r²SCAN predicts that Ir$_5$Ta$_4$Hf (P4/mmm) has a Fermi-level DOS projected onto Hf 5d orbitals (per eV per Hf atom) of 0.74, a Fermi-level DOS projected onto Ta 5d orbitals (per eV per Ta atom) of 0.91 and a Fermi-level DOS projected onto Ir 5d orbitals (per eV per Ir atom) of 0.37. r²SCAN predicts that MnPt2Cu6 (C2/m) has a Fermi-level DOS projected onto Mn 3d orbitals (per eV per Mn atom) of 0.26, a Fermi-level DOS projected onto Pt 5d orbitals (per eV per Pt atom) of 0.28 and a Fermi-level DOS projected onto Cu 3d orbitals (per eV per Cu atom) of 0.11. r²SCAN predicts that Al$_4$Au$_3$PdLa$_2$ (P$\bar{4}$m2) has a Fermi-level DOS projected onto La 5d orbitals (per eV per La atom) of 0.93, a Fermi-level DOS projected onto La 4f orbitals (per eV per La atom) of 0.078, a Fermi-level DOS projected onto Pd 4d orbitals (per eV per Pd atom) of 0.24, a Fermi-level DOS projected onto Au 5d orbitals (per eV per Au atom) of 0.096 and a Fermi-level DOS projected onto Al 3p orbitals (per eV per Al atom) of 0.50. r²SCAN gives Zn$_3$Mg$_2$Sr (Cmcm) a Fermi-level DOS projected onto Sr 4d orbitals (per eV per Sr atom) of 0.70 and a Fermi-level DOS projected onto Zn 3d orbitals (per eV per Zn atom) of 0.004. r²SCAN+rVV10 predicts that UFeCsSe$_3$ (Cmcm) has a Fermi-level DOS projected onto Fe 3d orbitals (per eV per Fe atom) of 0.86, a Fermi-level DOS projected onto U 6d orbitals (per eV per U atom) of 0.21, a Fermi-level DOS projected onto U 5f orbitals (per eV per U atom) of 0.78 and a Fermi-level DOS projected onto Se 4p orbitals (per eV per Se atom) of 0.056. r²SCAN gives In$_2$MgSr$_8$ (Immm) a Fermi-level DOS projected onto Sr 4d orbitals (per eV per Sr atom) of 0.46, a Fermi-level DOS projected onto In 5s orbitals (per eV per In atom) of 0.012 and a Fermi-level DOS projected onto In 5p orbitals (per eV per In atom) of 0.31. r²SCAN gives AlTiSc$_2$ (P4/mmm) a Fermi-level DOS projected onto Sc 3d orbitals (per eV per Sc atom) of 0.66, a Fermi-level DOS projected onto Ti 3d orbitals (per eV per Ti atom) of 0.65 and a Fermi-level DOS projected onto Al 3p orbitals (per eV per Al atom) of 0.23. r²SCAN predicts that In$_6$Ho$_{11}$Si$_4$ (I4/mmm) has a Fermi-level DOS projected onto Ho 5d orbitals (per eV per Ho atom) of 0.52, a Fermi-level DOS projected onto In 5s orbitals (per eV per In atom) of 0.024, a Fermi-level DOS projected onto In 5p orbitals (per eV per In atom) of 0.42 and a Fermi-level DOS projected onto Si 3p orbitals (per eV per Si atom) of 0.14.